Simulation summary

[DFT-PBEsol] ordered ScHf0.5Zr0.5Co2In in Amm2 (remark: doubtful: it includes the strain energy of another functional's geometry): enthalpy of mixing ΔH_mix from the Cmmm end members ScZrCo2In and ScHfCo2In = 0.224 meV per atom